Calculated properties

Q: What does r2SCAN give for Sb diffusion in bulk hcp Ru (remark: this method missed its lab check)?
A: The migration energy of the substitutional antimony–ruthenium vacancy complex is 2.58 eV.

Q: What does RPBE give for Sb transport along the coincidence interface of Ru(0001) with TiN(111), Ti-terminated (matched at 16:13 surface cells, rotated by 13.9°, TiN strained by 0.3% and 0.3%) (remark: the same calculation in r2SCAN missed its lab check; an idealized interface)?
A: The Em of the substitutional Sb–Ru vacancy pair along [21̄1̄0] is 2.26 eV and the Em of the substitutional Sb–Ru vacancy pair along [011̄0] is 2.26 eV.